Computed values

Crystal; Symmetry; Functional; Result
La₂PSb; R3̄m; r²SCAN; "density of states within about 0.4 eV of the Fermi level 0.143 states/eV per atom; highest zone-centre vibration of the computed cell 216.4 cm⁻¹"
VTaSi₂SbP; P4mm; PBEsol; "density of states within about 0.4 eV of the Fermi level 0.304 states/eV per atom; highest zone-centre vibration of the computed cell 500.6 cm⁻¹; energy of mixing from TaVSi2Sb2 and TaVSi2P2 in the P4mm structure 96.38 meV/atom"
CuNb2S6; P-1; optPBE-vdW; density of states within about 0.4 eV of the Fermi level 0.328 states/eV per atom
Ga₅B₃Sb₈; R3m; PBEsol; "density of states within about 0.4 eV of the Fermi level 0.082 states/eV per atom; shear modulus (Hill average) 38.96 GPa; Young's modulus (Hill average) 97.10 GPa; elastic constant C11 114.1 GPa; elastic constant C12 36.99 GPa; elastic constant C13 32.27 GPa"
Pt₈B₃C; P4/mmm; WC; density of states within about 0.4 eV of the Fermi level 0.333 states/eV per atom
AlCu₂Pt; P4/mmm; PBEsol; density of states within about 0.4 eV of the Fermi level 0.356 states/eV per atom
MgCuO2; Cmme; HSE06; density of states within about 0.4 eV of the Fermi level 0.174 states/eV per atom
V₈WMo; P1̄; WC; density of states within about 0.4 eV of the Fermi level 1.364 states/eV per atom